Simulation summary

Compound, Symmetry, Case, Functional, Remark, Result
(010)-oriented BBeLiO3 surface, #2, 4.0 Å thick, GGA-PBEsol, -, theoretical lowest direct band-gap energy E_dir 4.470 eV
(110)-oriented GeIrRuSi surface, #99, 4.1 Å thick, GGA-PBEsol, -, E_surf 1.7 J/m²
CdHgSSe, #156, "Vac_Cd[0] center, supercell of 36 atoms", HSE, -, theoretical largest energy gap near the Fermi level 0.593 eV; theoretical energy gap between occupied and unoccupied states 0.049 eV; largest atomic spin magnetic moment 0.213 μB
nickel cobalt sulfide (NiCo2S4), #227, "P_S center, P doping level: 12.5%", r²SCAN, -, DOS near EF (about ±0.4 eV) 0.557 states/eV per atom
BrPZn2, #160, -, PET-OMAD-S+D3(BJ) (machine-learned potential), -, lowest zone-centre optic mode frequency (negative when imaginary) 43.40 cm^-1
AlGa4N8ScY2, #12, -, rev-vdW-DF2, -, direction-averaged hole mass mh (harmonic mean) 0.591 m_e
BiCa4OP, #107, "Vac_P[0] center, 35-atom simulation cell, with respect to the elemental phases", vdW-DF-cx, doubtful: it includes the strain energy of another functional's geometry, defect formation enthalpy ΔHf 4.6 eV
BiS3Sb, #160, "nanosheet, thickness 1 layer", PBE+D3(BJ), doubtful, electron affinity χ 5.2 eV